DFT results

compound, space group, case, functional, remark, energy relative to the Fm-3m order [meV/atom]
Cs2AgYBr6, P4/mmm, P4/mmm order with 33% unlike pairs, r2SCAN, -, 52.67
Ca6SnGeO2, "P4/mmm, No. 123", "P4/mmm chemical order, 67% hetero-pairs", PBE+D3, doubtful: it includes the strain energy of another functional's geometry, -1.625
Ba2CuWO6, "P4/mmm, No. 123", "P4/mmm chemical order, 67% hetero-pairs", PET-OMat-S (machine-learned potential), -, 45.70
MnNi2Sb, "P4/mmm, No. 123", "P4/mmm chemical order, 33% hetero-pairs", PBEsol, doubtful: it includes the strain energy of another functional's geometry, 112.5
Ba2ZrSnO6, "P4/mmm, No. 123", "P4/mmm chemical order, 67% hetero-pairs", BLYP, -, 7.911
Cs2NaSbCl6, "P4/mmm, No. 123", "P4/mmm chemical order, 67% hetero-pairs", r2SCAN+rVV10, doubtful: it includes the strain energy of another functional's geometry, 33.98
K2NaScF6, "P4/mmm, No. 123", "P4/mmm chemical order, 33% hetero-pairs", PET-OMAD-S (machine-learned potential), -, 93.47
LiPdGa2, "P4/mmm, No. 123", "P4/mmm chemical order, 67% hetero-pairs", SevenNet-l3i5 (machine-learned potential), -, 44.26
Cs2AgSbBr6, P4/mmm, P4/mmm order with 33% unlike pairs, PET-MAD-S 1.6 (machine-learned potential), -, 32.98
BaSrTi2O6, "P4/mmm, No. 123", "P4/mmm chemical order, 67% hetero-pairs", PET-OMat-S (machine-learned potential), -, -2.616
Cs2AgSbCl6, "P4/mmm, No. 123", "P4/mmm chemical order, 67% hetero-pairs", PET-MAD-S 1.6+D3(BJ) (machine-learned potential), -, 21.51
Ba2SnPbO6, "P4/mmm, No. 123", "P4/mmm chemical order, 33% hetero-pairs", r2SCAN, -, 6.007